{"compound": "MgHgSn2P4", "space_group": "I-4, No. 82", "method": "r2SCAN, without spin-orbit coupling, averaged at 300 K, over all directions", "average effective mass of holes [m₀]": 0.53}
{"compound": "K2NiF4-type Ba2SnO4", "method": "r2SCAN, without spin-orbit coupling, averaged at 300 K, over all directions", "average effective mass of holes [m₀]": 2.21}
{"compound": "CdIn2GeN4", "space_group": "I-42m, No. 121", "method": "r2SCAN, without spin-orbit coupling, averaged at 300 K, over all directions", "average effective mass of holes [m₀]": 0.94}